According to HSE06 + spin-orbit coupling, n-type conduction in pyrochlore Sc₂Ge₂O₇ has a Seebeck coefficient at 900 K (doping 1e+18 per cm³) of -834 μV/K, a Seebeck coefficient at 900 K (doping 1e+19 per cm³) of -635 μV/K, a Seebeck coefficient at 900 K (doping 1e+20 per cm³) of -437 μV/K and a Seebeck coefficient at 900 K (doping 1e+21 per cm³) of -241 μV/K.
At the r2SCAN + spin-orbit coupling level, electrons in BeCdSi2P4 (I-4) shows a Seebeck coefficient at 900 K (doping 1e+18 per cm³) of -674 μV/K, a Seebeck coefficient at 900 K (doping 1e+19 per cm³) of -476 μV/K, a Seebeck coefficient at 900 K (doping 1e+20 per cm³) of -283 μV/K and a Seebeck coefficient at 900 K (doping 1e+21 per cm³) of -122 μV/K.
At the HSE06 + spin-orbit coupling level, n-type conduction in Sr₅Mo₂N₇ (P1̄, triclinic) shows a Seebeck coefficient at 900 K (doping 1e+18 per cm³) of -736 μV/K, a Seebeck coefficient at 900 K (doping 1e+19 per cm³) of -538 μV/K, a Seebeck coefficient at 900 K (doping 1e+20 per cm³) of -340 μV/K and a Seebeck coefficient at 900 K (doping 1e+21 per cm³) of -146 μV/K.
At the r2SCAN + spin-orbit coupling level, holes in the valence band of TbAgPb (P6₃mc, hexagonal) (remark: The undoped crystal's own electrons and holes change the coefficient by 10 μV/K or more up to 10²⁰ per cm³ at 300 K, up to 10²⁰ at 600 K and up to 10²¹ at 900 K, and the second set's often at heavier doping and lower temperature too. Those values, of which some even have their sign reversed, hang on the overlap, and on giving electrons and holes the same relaxation time. r2SCAN can close a real gap. In the DFT code and without spin-orbit coupling, HSE06 gives these bands no gap) shows a Seebeck coefficient at 900 K (doping 1e+18 per cm³) of -33 μV/K, a Seebeck coefficient at 900 K (doping 1e+19 per cm³) of -33 μV/K, a Seebeck coefficient at 900 K (doping 1e+20 per cm³) of -30 μV/K and a Seebeck coefficient at 900 K (doping 1e+21 per cm³) of 25 μV/K.
At the r2SCAN + spin-orbit coupling level, n-type conduction in Ca₂GeS₃ (Immm, orthorhombic) shows a Seebeck coefficient at 900 K (doping 1e+18 per cm³) of -650 μV/K, a Seebeck coefficient at 900 K (doping 1e+19 per cm³) of -452 μV/K, a Seebeck coefficient at 900 K (doping 1e+20 per cm³) of -258 μV/K and a Seebeck coefficient at 900 K (doping 1e+21 per cm³) of -91 μV/K.
At the r2SCAN + spin-orbit coupling level, holes in the valence band of FeSi-type RuSi (P2₁3, cubic) (remark: The undoped crystal's own electrons and holes change the coefficient by 10 μV/K or more up to 10¹⁹ per cm³ at 300 K, up to 10²¹ at 600 K and up to 10²¹ at 900 K, and the second set's often at heavier doping and lower temperature too. Those values, of which some even have their sign reversed, hang on the gap, and on giving electrons and holes the same relaxation time. HSE06 gives these bands a gap of 0.64 eV) shows a Seebeck coefficient at 900 K (doping 1e+18 per cm³) of -35 μV/K, a Seebeck coefficient at 900 K (doping 1e+19 per cm³) of -33 μV/K, a Seebeck coefficient at 900 K (doping 1e+20 per cm³) of -13 μV/K and a Seebeck coefficient at 900 K (doping 1e+21 per cm³) of 129 μV/K.
According to r2SCAN + spin-orbit coupling, holes in the valence band of CdZnSeS (P3m1, trigonal) (remark: The undoped crystal's own electrons and holes change the coefficient by 10 μV/K or more up to 10¹⁸ per cm³ at 900 K, and the second set's often at heavier doping and lower temperature too. Those values hang on the gap, and on giving electrons and holes the same relaxation time. r2SCAN usually makes a gap too narrow. HSE06 gives these bands a gap of 1.53 eV) has a Seebeck coefficient at 900 K (doping 1e+18 per cm³) of 639 μV/K, a Seebeck coefficient at 900 K (doping 1e+19 per cm³) of 460 μV/K, a Seebeck coefficient at 900 K (doping 1e+20 per cm³) of 273 μV/K and a Seebeck coefficient at 900 K (doping 1e+21 per cm³) of 127 μV/K.
At the r2SCAN + spin-orbit coupling level, holes in the valence band of CaIrIn₄ (Pmma, orthorhombic) (remark: The undoped crystal's own electrons and holes change the coefficient by 10 μV/K or more up to 10²¹ per cm³ at 300 K, up to 10²¹ at 600 K and up to 10²¹ at 900 K, and the second set's often at heavier doping and lower temperature too. Those values, of which some even have their sign reversed, hang on the overlap, and on giving electrons and holes the same relaxation time. HSE06 gives these bands no gap) shows a Seebeck coefficient at 900 K (doping 1e+18 per cm³) of 3 μV/K, a Seebeck coefficient at 900 K (doping 1e+19 per cm³) of 3 μV/K, a Seebeck coefficient at 900 K (doping 1e+20 per cm³) of 2 μV/K and a Seebeck coefficient at 900 K (doping 1e+21 per cm³) of -1 μV/K.
At the HSE06 + spin-orbit coupling level, holes in the valence band of FeAl₃ (P4₂/mnm, tetragonal) shows a Seebeck coefficient at 900 K (doping 1e+18 per cm³) of 250 μV/K, a Seebeck coefficient at 900 K (doping 1e+19 per cm³) of 378 μV/K, a Seebeck coefficient at 900 K (doping 1e+20 per cm³) of 232 μV/K and a Seebeck coefficient at 900 K (doping 1e+21 per cm³) of 88 μV/K.
At the HSE06 + spin-orbit coupling level, n-type conduction in Ag₃PTe₄ (Pmn2₁, orthorhombic) shows a Seebeck coefficient at 900 K (doping 1e+18 per cm³) of -84 μV/K, a Seebeck coefficient at 900 K (doping 1e+19 per cm³) of -382 μV/K, a Seebeck coefficient at 900 K (doping 1e+20 per cm³) of -249 μV/K and a Seebeck coefficient at 900 K (doping 1e+21 per cm³) of -95 μV/K.
At the HSE06 + spin-orbit coupling level, n-type conduction in ScCl₃ (R3̄, rhombohedral) shows a Seebeck coefficient at 900 K (doping 1e+18 per cm³) of -855 μV/K, a Seebeck coefficient at 900 K (doping 1e+19 per cm³) of -657 μV/K, a Seebeck coefficient at 900 K (doping 1e+20 per cm³) of -458 μV/K and a Seebeck coefficient at 900 K (doping 1e+21 per cm³) of -257 μV/K.
According to r2SCAN + spin-orbit coupling, holes in the valence band of NH₄LiPO₃F (P2₁/c, monoclinic) (remark: The holes are so heavy that they may hop rather than move in bands, which the calculation assumes) has a Seebeck coefficient at 900 K (doping 1e+18 per cm³) of 888 μV/K, a Seebeck coefficient at 900 K (doping 1e+19 per cm³) of 690 μV/K, a Seebeck coefficient at 900 K (doping 1e+20 per cm³) of 491 μV/K and a Seebeck coefficient at 900 K (doping 1e+21 per cm³) of 291 μV/K.
According to r2SCAN + spin-orbit coupling, holes in the valence band of WO₃ (Pbcm, orthorhombic) has a Seebeck coefficient at 900 K (doping 1e+18 per cm³) of 799 μV/K, a Seebeck coefficient at 900 K (doping 1e+19 per cm³) of 601 μV/K, a Seebeck coefficient at 900 K (doping 1e+20 per cm³) of 404 μV/K and a Seebeck coefficient at 900 K (doping 1e+21 per cm³) of 213 μV/K.
According to HSE06 + spin-orbit coupling, holes in In2BP3O12 (P63/m) (remark: The holes are so heavy that they may hop rather than move in bands, which the calculation assumes) has a Seebeck coefficient at 900 K (doping 1e+18 per cm³) of 870 μV/K, a Seebeck coefficient at 900 K (doping 1e+19 per cm³) of 672 μV/K, a Seebeck coefficient at 900 K (doping 1e+20 per cm³) of 473 μV/K and a Seebeck coefficient at 900 K (doping 1e+21 per cm³) of 276 μV/K.
At the r2SCAN + spin-orbit coupling level, electrons in ScTaS4 (P2/m) (remark: The undoped crystal's own electrons and holes change the coefficient by 10 μV/K or more up to 10¹⁹ per cm³ at 600 K and up to 10²⁰ at 900 K, and the second set's often at heavier doping and lower temperature too. Those values hang on the gap, and on giving electrons and holes the same relaxation time. r2SCAN usually makes a gap too narrow. HSE06 gives these bands a gap of 0.70 eV) shows a Seebeck coefficient at 900 K (doping 1e+18 per cm³) of -56 μV/K, a Seebeck coefficient at 900 K (doping 1e+19 per cm³) of -93 μV/K, a Seebeck coefficient at 900 K (doping 1e+20 per cm³) of -232 μV/K and a Seebeck coefficient at 900 K (doping 1e+21 per cm³) of -93 μV/K.
At the r2SCAN + spin-orbit coupling level, holes in the valence band of Sr₆GaN₅ (P6₃/mcm, hexagonal) (remark: The undoped crystal's own electrons and holes change the coefficient by 10 μV/K or more up to 10¹⁹ per cm³ at 600 K and up to 10²⁰ at 900 K, and the second set's often at heavier doping and lower temperature too. Those values, of which some even have their sign reversed, hang on the gap, and on giving electrons and holes the same relaxation time. r2SCAN usually makes a gap too narrow. HSE06 gives these bands a gap of 1.17 eV) shows a Seebeck coefficient at 900 K (doping 1e+18 per cm³) of -306 μV/K, a Seebeck coefficient at 900 K (doping 1e+19 per cm³) of -227 μV/K, a Seebeck coefficient at 900 K (doping 1e+20 per cm³) of 316 μV/K and a Seebeck coefficient at 900 K (doping 1e+21 per cm³) of 188 μV/K.